Relaxed structures from a DFT study of N on O's site near the interface of amorphous Al2O3 on amorphous InGa3Zn2O8

They can include metastable forms and reference structures, such as a clean host or a free molecule. Learned potentials proposed many of the starting structures, and made any amorphous part.

A periodic cell (Al52Ga30In10NO157Zn20, charge +5), relaxed in r2SCAN:
270
Lattice="11 0 0 0 11 0 0 0 25.3497" pbc="T T T"
Ga 8.285 3.849 0.221
O 7.77 9.367 0.243
O 0.264 9.884 0.299
In 2.488 3.871 0.41
Zn 7.235 0.264 0.632
O 5.553 7.132 0.647
Zn 3.577 0.715 0.748
Ga 9.526 9.132 0.896
Ga 5.517 5.202 0.996
Ga 3.435 7.273 0.999
O 8.852 5.441 1.111
O 5.771 3.204 1.215
O 3.653 5.411 1.175
In 10.906 6.189 1.212
O 1.502 7.699 1.203
O 9.028 2.817 1.573
O 0.371 1.015 1.724
Zn 10.969 2.894 1.659
O 2.949 2.315 1.759
Zn 1.478 9.619 1.877
O 3.238 10.303 2.013
O 8.95 10.522 2.179
O 6.236 0.423 2.332
O 9.797 7.798 2.275
O 0.668 4.524 2.383
Zn 8.198 6.483 2.65
Ga 6.047 2.198 2.685
O 5.973 5.529 2.845
O 3.914 7.783 2.781
Ga 10.288 0.41 3.061
Zn 8.743 3.846 3.117
O 7.176 8.028 3.152
Ga 5.563 7.293 3.436
Ga 2.798 2.07 3.539
O 0.355 9.847 3.546
In 7.298 10.032 3.511
Ga 3.873 10.085 3.677
O 4.625 2.676 3.923
O 7.33 2.693 3.913
Ga 10.606 8.111 3.896
Zn 4.692 4.718 3.987
O 0.865 6.777 3.965
Ga 1.154 4.882 4.119
O 8.787 5.372 4.201
O 10.065 1.811 4.271
Zn 2.72 7.194 4.259
O 2.915 0.533 4.546
O 1.699 3.024 4.637
O 5.45 9.775 4.57
O 3.029 5.282 4.79
O 2.957 8.949 5.03
Zn 1.457 10.246 5.047
Ga 8.327 1.639 5.076
O 8.544 10.764 5.066
O 5.152 7.135 5.306
Ga 5.414 2.618 5.616
O 10.043 8.21 5.606
Zn 10.884 2.82 5.804
O 5.878 4.387 5.784
O 0.451 4.769 5.898
O 6.604 1.299 5.966
In 7.923 5.024 6.046
Ga 4.562 8.77 6.01
O 8.819 2.924 6.431
Zn 10.832 6.57 6.501
In 2.392 4.097 6.573
Zn 4.866 5.874 6.778
In 9.182 9.69 6.776
Zn 2.58 0.91 6.919
O 4.011 2.464 6.872
O 1.107 10.605 6.853
O 4.446 10.479 7.002
Ga 6.242 10.923 7.077
O 9.214 5.927 7.342
O 1.454 7.369 7.273
O 7.157 9.377 7.349
O 1.24 2.454 7.428
Ga 1.068 9.056 7.814
O 6.498 5.961 7.873
O 4.394 8.059 7.854
O 3.387 5.236 8.057
O 9.412 0.348 8.204
In 8.347 2.155 8.333
O 10.311 8.846 8.382
O 6.316 1.177 8.573
Ga 4.631 2.015 8.61
Zn 2.735 7.06 8.683
Ga 4.022 9.844 8.742
In 6.365 7.932 8.787
O 3.334 0.781 8.988
Zn 9.365 5.061 8.976
Ga 0.757 2.643 9.185
O 2.287 9.348 9.216
O 10.028 3.185 9.326
Ga 6.182 4.877 9.322
O 7.689 3.891 9.501
O 4.91 3.489 9.62
O 5.515 9.669 9.84
Ga 9.726 7.978 9.872
Ga 9.875 0.05 9.988
O 1.804 3.926 10.036
Ga 3.526 4.678 10.019
O 7.951 7.586 10.015
O 5.001 6.117 10.126
Zn 6.643 0.134 10.315
O 10.216 6.245 10.292
O 0.573 1.109 10.431
Zn 2.22 10.982 10.408
O 8.365 1.074 10.533
O 2.143 6.934 10.641
O 10.098 9.497 10.958
In 0.806 5.351 11.239
In 8.745 3.029 11.292
N 4.413 1.432 11.581
Zn 8.051 6.629 11.74
O 5.702 1.191 11.894
Ga 2.163 8.291 11.942
O 2.801 10.033 11.934
O 3.614 4.885 11.954
Ga 4.642 6.456 11.961
O 10.668 3.405 12.063
O 8.185 4.774 12.193
Ga 0.401 1.691 12.337
O 3.792 2.002 12.43
O 6.255 7.066 12.442
O 10.242 0.422 12.889
Ga 10.014 9.418 12.931
O 3.655 7.667 12.967
O 8.586 8.152 12.976
O 0.633 8.318 13.052
Zn 4.279 9.718 13.161
O 0.571 5.563 13.259
O 8.137 2.13 13.501
Ga 6.322 1.935 13.597
O 6.05 3.728 13.642
Zn 4.11 4.076 13.613
Ga 6.88 8.244 13.711
O 1.187 2.489 13.772
Al 7.842 4.224 13.826
O 6.136 10.001 13.803
Al 0.075 3.982 13.891
Al 0.655 7.004 14.275
Ga 9.364 0.802 14.654
O 9.462 4.061 14.653
O 9.651 9.934 14.716
O 7.477 5.673 14.817
O 3.39 9.304 14.853
O 4.211 5.696 14.976
Al 3.758 7.528 15.036
O 5.401 1.354 15.093
O 2.092 6.762 15.204
O 5.786 7.606 15.171
O 3.27 3.368 15.319
O 10.346 7.159 15.409
Al 6.213 10.794 15.429
Al 1.414 2.396 15.616
O 0.881 4.182 15.582
Al 5.859 5.749 15.646
Al 2.53 5.052 15.727
Al 2.239 10.222 15.713
O 10.466 1.869 15.807
Al 8.795 6.392 15.805
O 7.838 0.359 15.858
O 2.297 0.918 15.895
Al 9.988 8.857 16.089
Al 4.699 2.688 16.153
O 8.287 8.108 16.174
O 0.729 9.469 16.167
Al 9.664 3.44 16.402
O 5.781 4.072 16.455
O 5.646 9.688 16.641
Al 6.639 8.141 16.794
O 8.028 2.771 16.992
O 8.93 5.074 16.993
O 3.923 7.627 17.03
O 6.628 6.298 17.247
Al 7.254 4.33 17.427
Al 7.911 1.097 17.497
O 2.55 5.171 17.493
O 2.862 10.146 17.458
O 4.32 1.901 17.647
O 1.547 2.507 17.664
Al 4.301 9.218 17.673
Al 2.682 1.044 17.902
Al 1.085 9.507 17.928
O 10.349 3.397 18.149
Al 2.798 6.796 18.13
O 10.217 9.033 18.17
Al 1.22 4.239 18.34
O 6.526 0.489 18.387
O 9.404 0.73 18.392
O 1.429 7.864 18.361
Al 10.947 1.737 18.497
O 6.844 8.447 18.541
O 0.955 0.17 18.557
O 0.155 5.651 18.571
Al 9.492 4.971 18.955
Al 7.263 6.723 18.994
Al 10.752 7.331 19.031
O 7.515 4.676 19.136
O 9.01 6.772 19.097
Al 5.161 1.461 19.226
O 4.611 9.268 19.427
Al 9.505 10.232 19.37
O 3.388 0.844 19.621
Al 6.432 9.91 19.604
O 3.526 6.669 19.721
O 1.947 4.174 20.035
O 0.514 1.868 20.207
O 6.016 2.745 20.192
O 5.998 6.336 20.167
O 8.05 10.18 20.283
Al 1.048 0.137 20.484
O 2.127 9.696 20.55
O 5.603 0.298 20.631
Al 6.17 4.557 20.566
Al 4.903 7.699 20.589
O 9.845 4.641 20.678
O 0.166 7.422 20.744
Al 3.816 10.424 20.727
Al 2.998 5.405 20.824
O 10.521 10.283 20.769
Al 1.36 2.976 21.231
O 6.271 8.747 21.235
O 4.411 4.489 21.382
Al 1.734 8.117 21.53
Al 6.63 1.609 21.569
Al 0.102 5.746 21.588
O 3.653 8.233 21.81
O 1.88 6.23 21.905
Al 7.649 9.592 21.923
O 8.305 2.294 21.954
O 7.224 4.802 22.046
Al 8.884 4.133 22.093
O 2.725 2.384 22.239
O 1.048 0.39 22.278
O 0.524 3.974 22.385
O 3.912 10.884 22.534
Al 10.66 10.172 22.602
Al 4.174 3.295 22.663
O 9.129 9.031 22.73
O 7.04 0.081 22.782
O 5.642 2.34 22.877
O 9.834 5.908 22.853
O 0.864 8.815 23.036
Al 2.505 0.796 23.08
O 5.044 6.405 23.258
Al 6.593 5.736 23.419
Al 4.221 7.896 23.444
Al 9.295 7.422 23.538
Al 5.393 10.801 23.539
Al 8.723 1.672 23.579
O 10.038 0.507 23.916
O 9.316 3.535 23.904
O 7.6 7.103 23.976
O 5.454 9.096 24.036
Al 0.077 3.97 24.053
O 4.061 3.41 24.429
O 2.936 8.008 24.642
O 2.167 0.515 24.75
Al 5.73 2.578 24.775
O 6.641 4.559 24.799
Al 1.097 8.376 24.782
O 7.537 1.937 24.89
O 5.218 0.785 25.014
O 0.921 5.169 25.011
O 10.296 7.704 24.982
Al 6.606 8.165 25.029
O 0.619 2.606 25.055
Al 0.449 0.742 25.243

A periodic cell (Al52Ga30In10NO157Zn20, charge +5), relaxed in r2SCAN:
270
Lattice="11 0 0 0 11 0 0 0 25.3497" pbc="T T T"
O 7.778 9.376 0.243
Ga 8.29 3.889 0.255
O 0.251 9.896 0.298
In 2.485 3.903 0.447
Zn 7.305 0.287 0.656
Zn 3.563 0.723 0.743
O 5.545 7.162 0.659
Ga 9.529 9.129 0.911
Ga 5.509 5.221 1.016
Ga 3.447 7.32 0.999
O 8.889 5.473 1.109
O 5.769 3.214 1.229
O 3.651 5.451 1.186
In 10.935 6.204 1.222
O 1.511 7.721 1.193
O 9.006 2.838 1.602
O 0.357 1.018 1.75
O 2.952 2.32 1.748
Zn 10.953 2.898 1.682
Zn 1.452 9.656 1.883
O 3.262 10.209 1.886
O 8.959 10.546 2.166
O 6.255 0.427 2.318
O 9.83 7.81 2.293
O 0.724 4.517 2.365
Ga 6.049 2.193 2.689
Zn 8.235 6.461 2.682
O 5.994 5.548 2.848
O 3.934 7.81 2.797
Ga 10.276 0.421 3.107
O 7.222 8.027 3.137
Zn 8.749 3.792 3.2
Ga 5.598 7.321 3.441
Ga 2.826 2.072 3.532
In 7.318 10.037 3.507
O 0.366 9.869 3.573
Ga 3.888 9.987 3.564
O 4.641 2.686 3.926
O 0.895 6.774 3.946
Ga 10.646 8.121 3.917
O 7.303 2.661 3.967
Zn 4.755 4.729 4.033
Ga 1.193 4.875 4.112
O 8.787 5.348 4.24
O 10.046 1.881 4.27
Zn 2.749 7.185 4.291
O 2.972 0.473 4.386
O 5.461 9.721 4.485
O 1.721 3.002 4.65
O 3.055 5.273 4.784
O 2.98 8.942 5.038
Zn 1.543 10.296 5.039
O 8.619 10.776 5.02
Ga 8.336 1.641 5.142
O 5.177 7.136 5.3
Ga 5.459 2.587 5.604
O 10.07 8.199 5.628
Zn 10.88 2.855 5.831
O 5.895 4.37 5.812
O 0.491 4.779 5.889
O 6.641 1.271 6.035
Ga 4.609 8.801 5.985
In 7.941 5.045 6.109
O 8.835 2.936 6.493
Zn 10.869 6.564 6.528
In 2.429 4.082 6.561
O 4.023 2.453 6.846
Zn 4.889 5.899 6.786
In 9.23 9.717 6.757
O 1.103 10.654 6.83
O 4.529 10.48 6.988
Zn 2.555 0.938 7.074
Ga 6.314 10.925 7.214
O 1.44 7.425 7.31
O 7.224 9.356 7.33
O 9.284 5.895 7.391
O 1.239 2.491 7.48
O 6.552 5.994 7.83
O 4.438 8.055 7.83
Ga 1.077 9.119 7.832
O 3.38 5.288 8.031
O 9.376 0.392 8.159
In 8.355 2.203 8.43
O 10.325 8.967 8.464
Ga 4.718 2.06 8.576
O 6.368 1.195 8.66
Zn 2.784 7.141 8.661
Ga 4.079 9.84 8.72
In 6.432 7.949 8.79
O 3.447 0.822 8.973
Zn 9.431 5.099 9.067
Ga 0.771 2.667 9.242
O 2.326 9.465 9.171
Ga 6.283 4.949 9.316
O 10.068 3.221 9.494
O 4.991 3.586 9.48
O 7.758 3.956 9.588
O 5.59 9.67 9.771
Ga 3.589 4.7 9.926
Ga 9.754 7.958 9.895
Ga 9.842 10.998 9.922
O 1.826 3.988 10.026
O 8.01 7.386 9.991
O 5.058 6.146 10.111
O 10.403 6.28 10.282
Zn 2.334 0.089 10.407
O 0.52 1.042 10.374
O 8.4 1.103 10.546
Zn 6.51 0.228 10.552
O 2.273 7.17 10.63
O 9.958 9.488 10.992
In 1.092 5.563 11.234
In 8.874 2.966 11.388
N 2.979 1.916 11.623
O 4.051 2.449 11.724
Zn 8.095 6.535 11.779
O 3.486 4.996 11.88
Ga 4.649 6.499 11.927
O 2.891 10.149 11.947
Ga 2.285 8.447 12.025
O 5.65 0.627 12.191
Ga 0.489 1.437 12.304
O 8.371 4.701 12.322
O 10.763 3.124 12.458
O 6.299 6.934 12.495
O 2.22 2.076 12.669
Ga 9.962 9.377 12.941
O 10.248 0.356 12.952
O 3.699 7.658 12.978
O 8.643 7.992 13.041
O 0.35 5.721 13.137
O 0.687 8.441 13.076
Zn 4.495 10.178 13.112
Ga 6.29 1.749 13.439
O 6.009 3.574 13.523
Zn 4.115 3.965 13.46
O 8.137 2.155 13.641
Al 10.828 4.218 13.841
Ga 6.914 8.123 13.779
Al 7.729 4.11 13.862
O 6.334 9.855 13.978
Al 0.638 7.088 14.235
Ga 9.339 0.793 14.67
O 3.426 9.38 14.735
O 9.538 9.896 14.723
O 9.382 4.29 14.821
O 1.791 0.854 14.934
O 4.18 5.597 14.885
O 7.345 5.566 14.851
Al 3.759 7.577 14.895
O 5.46 1.284 15.112
O 1.025 4.038 15.136
O 2.097 6.73 15.076
O 5.705 7.524 15.211
O 3.28 3.225 15.332
O 10.344 7.103 15.407
Al 2.12 10.267 15.421
Al 6.311 10.755 15.49
Al 2.573 5.002 15.574
O 10.419 1.988 15.725
Al 1.421 2.351 15.664
Al 5.761 5.701 15.677
Al 8.804 6.232 15.698
O 7.904 0.363 15.965
Al 4.736 2.596 16.139
O 8.225 7.956 16.128
Al 9.895 8.786 16.052
O 0.69 9.417 16.066
Al 9.56 3.436 16.466
O 5.737 4.02 16.487
O 5.655 9.664 16.671
Al 6.581 8.075 16.799
O 3.787 7.707 16.951
O 7.993 2.801 17.109
O 8.88 5.094 17.094
O 2.823 10.404 17.207
O 6.505 6.242 17.316
O 2.401 5.179 17.357
O 1.58 2.337 17.51
Al 7.173 4.376 17.489
Al 4.187 9.312 17.544
Al 7.91 1.116 17.561
O 4.296 1.855 17.674
Al 1.014 9.542 17.789
Al 2.713 6.82 18.035
Al 2.712 1.033 18.111
O 10.478 3.415 18.089
O 10.162 9.065 18.119
Al 1.161 4.305 18.35
O 1.398 7.947 18.347
O 6.517 0.498 18.404
O 9.423 0.769 18.427
Al 10.97 1.713 18.492
O 6.828 8.428 18.538
O 0.961 0.126 18.593
O 0.116 5.717 18.591
Al 9.437 5.059 18.983
Al 7.224 6.736 19.033
Al 10.716 7.401 19.045
O 7.495 4.709 19.197
O 8.974 6.83 19.167
Al 5.183 1.469 19.259
O 4.535 9.315 19.33
Al 9.487 10.241 19.376
O 3.484 6.648 19.614
Al 6.397 9.905 19.56
O 3.378 0.878 19.735
O 1.945 4.156 19.983
O 0.564 1.872 20.172
O 6.02 2.753 20.21
O 5.948 6.344 20.193
O 8.021 10.175 20.259
Al 1.034 0.118 20.517
Al 4.846 7.719 20.495
O 5.587 0.294 20.632
Al 6.147 4.571 20.604
O 2.135 9.713 20.607
O 9.84 4.639 20.667
O 0.147 7.461 20.749
Al 2.989 5.415 20.771
O 10.496 10.29 20.778
Al 3.829 10.412 20.771
Al 1.362 2.985 21.236
O 6.203 8.776 21.171
O 4.379 4.494 21.37
Al 1.714 8.133 21.538
Al 6.622 1.613 21.605
Al 0.081 5.77 21.58
O 3.647 8.195 21.777
O 1.863 6.226 21.852
Al 7.597 9.596 21.9
O 8.302 2.309 21.973
Al 8.878 4.161 22.107
O 7.213 4.818 22.066
O 1.013 0.423 22.29
O 2.716 2.404 22.254
O 0.507 3.983 22.376
Al 10.623 10.186 22.624
O 3.896 10.883 22.56
Al 4.159 3.328 22.69
O 9.086 9.043 22.717
O 6.996 0.08 22.766
O 9.805 5.931 22.826
O 5.635 2.38 22.888
O 0.841 8.831 23.037
Al 2.485 0.809 23.088
O 5.018 6.366 23.297
Al 6.583 5.741 23.448
Al 4.221 7.875 23.425
Al 9.278 7.44 23.542
Al 8.74 1.721 23.604
Al 5.377 10.796 23.567
O 10.019 0.518 23.93
O 9.316 3.564 23.916
O 7.585 7.115 23.981
O 5.457 9.081 24.011
Al 0.086 3.971 24.06
O 4.053 3.433 24.452
O 2.93 8.016 24.615
O 2.143 0.53 24.751
Al 5.723 2.584 24.795
O 6.651 4.58 24.832
Al 1.096 8.393 24.785
O 7.537 1.947 24.898
O 5.203 0.802 25.014
O 0.928 5.182 24.997
O 10.294 7.713 24.976
Al 6.604 8.182 25.042
O 0.592 2.612 25.074
Al 0.435 0.753 25.265

A periodic cell (Al52Ga30In10NO157Zn20, charge +4, net moment 1 μB), relaxed in r2SCAN:
270
Lattice="11 0 0 0 11 0 0 0 25.3497" pbc="T T T"
O 7.812 9.376 0.206
Ga 8.278 3.951 0.259
O 0.253 9.905 0.328
In 2.464 3.9 0.434
O 5.539 7.125 0.536
Zn 7.435 0.306 0.715
Zn 3.554 0.756 0.778
Ga 9.53 9.149 0.926
Ga 5.508 5.226 0.971
O 8.842 5.561 1.048
Ga 3.424 7.298 0.963
O 3.649 5.441 1.143
O 5.77 3.238 1.216
In 10.903 6.235 1.216
O 1.508 7.741 1.174
O 8.963 2.912 1.612
Zn 10.915 2.922 1.725
O 0.284 1.044 1.786
O 2.905 2.353 1.769
Zn 1.423 9.641 1.949
O 3.16 10.375 2.038
O 8.919 10.596 2.134
O 6.232 0.442 2.264
O 0.662 4.571 2.341
O 9.797 7.84 2.297
Ga 6.032 2.194 2.668
Zn 8.182 6.484 2.681
O 3.924 7.861 2.681
O 5.999 5.608 2.784
O 7.173 8.111 3.059
Ga 10.198 0.46 3.172
Zn 8.731 3.783 3.278
Ga 5.557 7.382 3.36
In 7.256 10.103 3.528
Ga 2.756 2.133 3.56
O 0.304 9.91 3.616
Ga 3.802 10.208 3.7
O 4.614 2.667 3.889
Zn 4.736 4.712 3.9
O 0.904 6.888 3.878
Ga 10.587 8.149 3.94
O 7.262 2.634 3.969
Ga 1.171 4.993 4.062
O 8.749 5.4 4.231
Zn 2.784 7.27 4.206
O 9.995 2.008 4.251
O 5.405 9.934 4.528
O 2.801 0.603 4.576
O 1.655 3.121 4.612
O 3.05 5.341 4.572
O 8.678 10.85 4.918
O 2.941 9.026 5.003
Ga 8.331 1.704 5.216
O 5.111 7.33 5.185
Zn 1.402 10.232 5.168
Ga 5.505 2.639 5.555
O 10.007 8.241 5.649
O 5.926 4.427 5.661
Zn 10.806 3.024 5.85
O 0.464 4.937 5.827
Ga 4.566 8.955 6.012
O 6.659 1.326 6.094
In 7.949 5.169 6.151
O 8.822 3.049 6.507
In 2.404 4.149 6.462
Zn 4.858 5.952 6.48
Zn 10.88 6.657 6.623
O 4.02 2.541 6.747
In 9.138 9.775 6.723
Zn 2.587 1.029 6.894
O 1.159 10.675 6.972
O 4.457 10.672 7.003
O 7.109 9.429 7.211
Ga 6.263 0.043 7.348
O 1.165 2.624 7.4
O 9.3 5.99 7.463
O 1.33 7.579 7.494
O 3.42 5.449 7.617
O 6.496 6.223 7.555
O 4.268 8.3 7.809
O 9.095 0.477 8.029
Ga 1.062 9.24 8.114
Ga 4.628 2.22 8.51
In 8.261 2.355 8.515
Zn 2.857 7.013 8.571
O 10.216 9.191 8.57
O 6.272 1.391 8.71
In 6.302 8.075 8.706
Ga 3.955 10.033 8.756
O 3.363 0.996 8.96
Ga 6.025 5.166 9.005
Ga 0.601 2.725 9.147
O 7.5 4.168 9.246
Zn 9.187 5.172 9.151
O 4.741 3.852 9.28
O 2.27 9.664 9.509
O 9.941 3.351 9.624
O 5.583 9.894 9.632
Ga 9.818 10.98 9.733
O 5.099 6.553 9.829
Ga 9.524 8.076 9.928
O 0.341 1.073 9.987
O 1.674 4.071 10.029
O 7.804 7.517 10.012
O 1.989 7.26 10.428
Zn 2.192 0.562 10.458
O 8.376 1.084 10.51
Ga 3.447 4.242 10.487
O 10.046 6.378 10.455
Zn 6.486 0.354 10.554
O 9.839 9.551 11.018
In 0.864 5.716 11.091
O 4.057 2.857 11.616
Ga 4.679 6.958 11.558
Ga 2.041 8.779 11.553
N 3.002 2.006 11.747
In 9.352 2.498 11.681
Zn 8.129 6.336 11.719
O 3.578 5.446 11.897
O 3.858 8.525 12
O 1.923 10.553 12.111
O 5.559 0.575 12.221
O 8.546 4.425 12.241
O 6.225 6.79 12.515
O 0.12 2.725 12.772
O 0.655 8.298 12.937
Ga 9.956 9.305 12.903
O 10.257 0.325 13.005
O 2.646 1.986 13.002
O 8.661 7.836 13.016
Zn 4.656 9.976 12.99
Ga 1.024 0.905 13.075
O 0.477 5.535 13.101
Zn 4.444 4.328 13.218
Ga 6.239 1.697 13.451
O 6.099 3.522 13.58
O 8.14 2.015 13.69
Ga 6.957 7.983 13.731
Al 7.855 3.984 13.801
Al 10.986 4.057 13.874
O 6.421 9.734 13.981
Al 0.739 6.971 14.112
Ga 9.365 0.681 14.697
O 3.441 9.14 14.669
O 9.58 9.764 14.72
O 9.48 4.178 14.81
O 7.44 5.464 14.798
O 1.689 0.687 14.927
O 4.249 5.483 14.962
O 2.195 6.618 15.011
O 5.497 1.186 15.154
Al 3.82 7.45 15.196
O 5.752 7.406 15.241
O 1.05 3.969 15.285
O 10.45 6.974 15.322
Al 2.197 10.088 15.434
Al 6.366 10.655 15.479
O 3.246 3.073 15.573
Al 2.636 4.854 15.63
Al 8.921 6.082 15.639
Al 1.524 2.276 15.743
Al 5.881 5.568 15.671
O 10.469 1.853 15.81
O 7.951 0.237 15.998
Al 9.972 8.626 15.98
O 8.333 7.798 16.146
O 0.75 9.287 16.098
Al 4.779 2.491 16.197
Al 9.634 3.332 16.473
O 5.815 3.906 16.501
O 5.706 9.548 16.654
Al 6.686 7.975 16.796
O 3.812 7.641 17.04
O 8.065 2.691 17.133
O 8.941 4.99 17.084
O 2.92 10.346 17.162
O 6.571 6.139 17.314
O 2.451 5.133 17.413
Al 7.249 4.26 17.5
Al 7.957 1.007 17.582
O 1.624 2.212 17.568
Al 4.272 9.259 17.603
O 4.361 1.746 17.743
Al 0.998 9.442 17.832
O 10.537 3.343 18.119
Al 2.745 6.744 18.136
Al 2.769 0.928 18.163
O 10.207 8.975 18.192
O 6.565 0.386 18.435
Al 1.194 4.247 18.383
O 1.438 7.871 18.4
O 9.471 0.678 18.457
Al 0.018 1.625 18.486
O 6.887 8.345 18.537
O 1.023 0.03 18.603
O 0.151 5.655 18.612
Al 9.482 4.969 18.998
Al 7.264 6.643 19.026
Al 10.73 7.328 19.083
O 7.55 4.603 19.205
O 9.004 6.734 19.186
Al 5.227 1.349 19.309
O 4.591 9.228 19.365
Al 9.521 10.166 19.417
Al 6.445 9.806 19.595
O 3.523 6.59 19.701
O 3.416 0.749 19.787
O 1.959 4.112 20.026
O 0.605 1.806 20.172
O 6.058 2.66 20.229
O 5.984 6.246 20.168
O 8.057 10.101 20.297
Al 1.071 0.064 20.537
Al 6.181 4.479 20.599
Al 4.914 7.61 20.59
O 2.125 9.637 20.613
O 5.634 0.192 20.678
O 9.878 4.578 20.694
Al 3.014 5.346 20.833
O 0.163 7.394 20.784
Al 3.842 10.262 20.846
O 10.525 10.258 20.812
O 6.277 8.669 21.197
Al 1.366 2.922 21.262
O 4.414 4.408 21.371
Al 6.659 1.541 21.63
Al 0.115 5.715 21.618
Al 1.717 8.096 21.565
O 3.695 8.278 21.778
O 1.907 6.206 21.897
Al 7.624 9.549 21.945
O 8.326 2.266 21.991
Al 8.889 4.113 22.118
O 7.234 4.774 22.057
O 1.039 0.394 22.305
O 2.73 2.356 22.266
O 0.544 3.95 22.403
O 3.906 10.854 22.602
Al 4.181 3.255 22.693
O 9.125 9.023 22.741
Al 10.642 10.178 22.652
O 7.029 0.041 22.8
O 5.653 2.313 22.897
O 9.833 5.895 22.852
Al 2.498 0.776 23.125
O 5.051 6.418 23.098
O 0.86 8.82 23.052
Al 6.586 5.746 23.4
Al 4.256 7.905 23.431
Al 8.752 1.708 23.636
Al 9.305 7.416 23.552
Al 5.395 10.815 23.604
O 9.315 3.55 23.924
O 7.596 7.112 23.938
O 10.037 0.515 23.951
O 5.487 9.093 24.02
Al 0.079 3.974 24.08
O 4.061 3.432 24.44
O 2.942 8.012 24.594
O 2.132 0.53 24.786
Al 5.729 2.57 24.807
O 6.636 4.578 24.78
Al 1.1 8.406 24.801
O 7.535 1.925 24.909
O 5.156 0.822 25.026
O 0.921 5.201 24.991
O 10.31 7.721 24.977
Al 6.644 8.183 25.027
O 0.588 2.623 25.099
Al 0.43 0.764 25.318
